Calculated properties

With optB88-vdW, we obtain for an Al substitutional on Si (site 2 of 4) in tetragonal Ge2 Si8 Ta1 W4 (I4/mmm) (12.5% Al doping) an average DOS within approximately ±0.4 eV of the Fermi level of 0.245 states/eV per atom.
With N12, we obtain for Na4LiSbO5 (Cm) a heat of formation of -1.54 eV per atom.
As measured, bulk Ga0.5In0.5As (alloy, F-43m) has a band gap of 0.81 eV. With HISS, we obtain for the tetragonal As2 Ga1 In1 (100) surface (P-4m2) (6.2 Å thin film) a calculated minimum direct energy gap of 1.555 eV.
With r2SCAN+SOC, we obtain for In substituting for Zn (site 2 of 2) in ZrPd5Zn4 (P4/mmm) (1 in 16) an average DOS within approximately ±0.4 eV of the Fermi level of 0.426 states/eV per atom.
Calculations on the orthorhombic Co1 Ge1 Zr1 (010) surface (Pnma) (3.9 Å thin film) with optPBE-vdW yield an average DOS within approximately ±0.2 eV of the Fermi level of 1.088 states/eV per atom.
With rev-vdW-DF2, we obtain for a sheet of In3Ga3Se4Te2 (Cm) (1 layer) (remark: doubtful) a VBM depth below vacuum of 5.61 eV.
With DFT-r2SCAN, we obtain for tetragonal Al1 Co4 Cu4 Ga2 In1 Ti4 (I-42m) a V/N of 13.1 Å3/atom.
Calculations on a neutral Ti vacancy defect (next to 4 Co, 4 Ru and 6 Ti) in tetragonal Co1 Mo1 Ru1 Ti3 (P4mm) (supercell of 24 atoms) with DFT-r2SCAN yield an average DOS within approximately ±0.4 eV of the Fermi level of 0.812 states/eV per atom, a near-E$_F$ spin polarization of -0.95 %, a net μ$_{spin}$ per cell of 1.928 μB and a max. atomic spin moment m$_s$ of 1.171 μB.
Calculations on a sheet of Bi2Sb2S3Te3 (P2/m) (3 layers) with HSE06+D3 yield a cleavage energy of 0.24 J/m².
Calculations on Mg9In4 (I4/m) with DFT-r2SCAN yield a cell parameter a of 11.39 Å and a cell parameter along the c axis of 4.508 Å.
With DFT-PBEsol, we obtain for an I substitutional on Te (next to 2 Hg and 2 Mg) in monoclinic Cd2 Hg1 Mg2 Te5 (Cm) (1-in-15 replacement) an energy of substitution of 0.31 eV.
With DFT-r2SCAN, we obtain for orthorhombic Ge2 Rh6 Sn1 Ti3 (Immm) a V/N of 14.6 Å3/atom.